Simulation summary

BeCN2 (Amm2) by HSE06 with spin-orbit coupling where it matters, averaged at 300 K, over all directions => average hole effective mass (HSE06) 0.96 m_e
tetragonal In₂WN₄ (I4̄2d) by HSE06 with spin-orbit coupling where it matters, averaged at 300 K, over all directions => average hole effective mass (HSE06) 2.05 m_e
monoclinic ordered ZrTe₀.₂₅S₂.₇₅ (Pm), carriers: holes by HSE06 with spin-orbit coupling where it matters, averaged at 300 K, over all directions => average hole effective mass (HSE06) 0.53 m_e
trigonal TiSnO₃ (P3̄1c), carriers: holes by HSE06 with spin-orbit coupling where it matters, averaged at 300 K, over all directions => average hole effective mass (HSE06) 0.48 m_e
monoclinic FeSbO₂F₂ (C2/c) by HSE06 with spin-orbit coupling where it matters, averaged at 300 K, over all directions (remark: without spin-orbit coupling) => average hole effective mass (HSE06) 1.59 m_e
trigonal Be₂(NH₃)B₂N₂F₄ (P3), carriers: holes by HSE06 with spin-orbit coupling where it matters, averaged at 300 K, over all directions => average hole effective mass (HSE06) 0.95 m_e
zinc-blende InP (F4̄3m) by HSE06 with spin-orbit coupling where it matters, averaged at 300 K => average hole effective mass (HSE06) 0.54 m_e; vs observed: hole mass 0.4 m_e (sphalerite)
cubic Sr₃SnO₄ (I4̄3m), carriers: holes by HSE06 with spin-orbit coupling where it matters, averaged at 300 K, over all directions => average hole effective mass (HSE06) 0.73 m_e
HgVO3 (P-1), carriers: holes by HSE06 with spin-orbit coupling where it matters, averaged at 300 K, over all directions => average hole effective mass (HSE06) 0.96 m_e
Sr3AgHBrF3 (Imm2) by HSE06 with spin-orbit coupling where it matters, averaged at 300 K, over all directions => average hole effective mass (HSE06) 0.75 m_e
tetragonal LiRhO₂ (I4₁/amd), carriers: holes by HSE06 with spin-orbit coupling where it matters, averaged at 300 K, over all directions => average hole effective mass (HSE06) 2.08 m_e
rhombohedral ScInSe₂ (R3̄m), carriers: both by HSE06 with spin-orbit coupling where it matters, averaged at 300 K, over all directions => average hole effective mass (HSE06) 0.20 m_e